DFT results

orthorhombic PbSi3O8 [No. 71]; r2SCAN meta-GGA; volume per atom 9.3 A^3/atom